{"formula": "rhombohedral Al4AuGdGe2", "sg": "R-3m, No. 166", "xc": "r2SCAN", "remark": "the magnetic order is undecided", "maximum local moment m_max [μB]": 7.07, "magnetic polarization J [T]": 0.52, "absolute DOS spin polarization at EF [%]": 6, "energy of the lowest non-ferromagnetic order relative to the ferromagnetic state [meV per magnetic atom]": 1}
{"formula": "hexagonal Mg3LuN3", "sg": "P6_3/mmc, No. 194", "xc": "r2SCAN", "formation enthalpy [eV/atom]": -1.19}
{"formula": "orthorhombic TiCsF5", "sg": "Pnma, No. 62", "xc": "r2SCAN", "volume [Å^3/atom]": 17.9}
{"formula": "orthorhombic CuO (cupric oxide)", "sg": "Cccm, No. 66", "xc": "r2SCAN", "magnetic moment per atom [μB per atom]": 0.00}
{"formula": "MgAg3Ga2", "sg": "P-3m1", "xc": "PBE", "formation enthalpy [eV/atom]": -0.09}
{"formula": "tetragonal Fe2BiNaO5", "sg": "P4/mmm, No. 123", "xc": "r2SCAN+rVV10", "magnetic moment per atom [μB per atom]": 0.00}
{"formula": "rhombohedral PbSnB2O6", "sg": "R-3, No. 148", "xc": "r2SCAN+U", "volume [Å^3/atom]": 12.1}
{"formula": "MgAsBr2", "sg": "P-3m1", "xc": "HSE06", "calculated band-gap energy [eV]": 1.82}
{"formula": "orthorhombic V2Rb9P4F5", "sg": "Cmme, No. 67", "xc": "r2SCAN", "mass density [g/cm³]": 3.19, "energy relative to competing phases [meV/atom]": 29, "cohesive energy [eV/atom]": 3.41, "electronic DOS g(EF) [per eV per atom]": 0.03}
{"formula": "tetragonal TiLaRbO4", "sg": "P4/nmm, No. 129", "xc": "r2SCAN", "bulk elastic modulus [GPa]": 88}
{"formula": "MgAu2O4", "sg": "I41/a", "xc": "HSE06", "calculated minimum direct band gap [eV]": 2.96}
{"formula": "tetragonal Sn2InNi", "sg": "P4/nmm, No. 129", "xc": "r2SCAN", "magnetic moment per atom [μB per atom]": 0.00}
{"formula": "tetragonal InLa2Ge2", "sg": "P4/mbm, No. 127", "xc": "r2SCAN", "formation enthalpy [eV/atom]": -0.87}
{"formula": "cubic TaIn3S4", "sg": "I-43m, No. 217", "xc": "HSE06", "calculated band-gap energy [eV]": 2.56}
{"formula": "tetragonal Cu2Ca3O4F2", "sg": "I4/mmm, No. 139", "xc": "r2SCAN", "magnetic moment per atom [μB per atom]": 0.00}
{"formula": "verneite (Al2Ca3Na2F14)", "xc": "r2SCAN0", "formation enthalpy [eV/atom]": -3.98}
{"formula": "CuPN2", "sg": "I-42d", "xc": "r2SCAN", "ion-clamped dielectric constant (r²SCAN)": 6.07}
{"formula": "tetragonal K2CN2 (potassium cyanamide)", "sg": "I4/mmm, No. 139", "xc": "r2SCAN", "volume [Å^3/atom]": 24.3}
{"formula": "hexagonal ZnPtZr", "sg": "P6_3/mmc, No. 194", "xc": "r2SCAN", "volume [Å^3/atom]": 16.7}
{"formula": "CdSO4", "sg": "Cmcm", "xc": "r2SCANh", "calculated band-gap energy [eV]": 4.81}
{"formula": "tetragonal Al3PdW6", "sg": "P4/mmm, No. 123", "xc": "PBE", "volume [Å^3/atom]": 15.6}
{"formula": "rhombohedral Al2LuLaO6", "sg": "R3, No. 146", "xc": "r2SCAN", "formation enthalpy [eV/atom]": -3.56}
{"formula": "rhombohedral K2Sn2O3", "sg": "R-3m", "xc": "r2SCAN", "mass density [g/cm³]": 4.05, "energy relative to competing phases [meV/atom]": -65, "expt.": "density = 3.98 g/cm³ (rhombohedral)"}
{"formula": "tetragonal CuYOSe", "sg": "P4/nmm, No. 129", "xc": "HSE06", "calculated band-gap energy [eV]": 2.51, "expt.": "optical gap = 2.58 eV (polycrystal, bulk sample)"}